Compound & Space group & Theory & Remark & Result \\
\hline
ZrPtCu & I4mm & DFT-r2SCAN & metallic, and in good metals electrons carry most of the heat & Pugh's ductility index (B/G) 2.74; speed of longitudinal sound waves 4.63 km s⁻¹; transverse sound velocity 2.29 km s⁻¹; average elastic wave velocity v$_{m}$ 2.57 km s⁻¹; Debye characteristic temperature 301 K; minimum lattice thermal conductivity 0.79 W m⁻¹ K⁻¹ \\
monoclinic BaMo$_{2}$P$_{4}$O$_{14}$ & C2/c & r2SCAN+U & - & barium 5p occupation number per atom 6.0; occupied Ba 5p band center relative to the valence band maximum -12.08 eV; molybdenum 4d occupation number per atom 4.0; occupied Mo 4d band center relative to the valence band maximum -2.69 eV; phosphorus 3p occupation number per atom 1.1; occupied P 3p band center relative to the valence band maximum -6.67 eV \\